Formula & Symmetry & Case & Method & Remark & Relative enthalpy ΔH vs. the C2/m polymorph [meV/atom] \\
\hline
Se & #26 & at a pressure of 4.5 GPa & PET-OMAD-S (machine-learned potential) & doubtful & 3.92 \\